r2SCAN ΔSCF on HSE06+D3(BJ) geometries gives an Al atom (bonded to 4 O at 1.72 to 1.81 Å; 1.9 Å into the amorphous Al2O3 from the interface) in a stack of amorphous Al2O3 on monolayer MoS2 (remark: atoms' shifts narrowly missed their lab check; one small model of the interface; the frozen core made Al's shifts 12% off in test molecules) an Al 2p binding energy shift relative to the average inside the amorphous Al$_{2}$O$_{3}$ of 0.61 eV.

PBEsol ΔSCF on r2SCAN geometries predicts that the vacancy–vacancy complex (VLa–VO) in rhombohedral AlLaO$_{3}$ (charge -1, atom: Al with 5 O at 1.78 to 1.88 Å, 2.1 Å from the defect) (remark: such values missed their lab check, which had only other elements) has a ΔE$_{B}$(Al 2p) relative to the perfect crystal of 0.03 eV.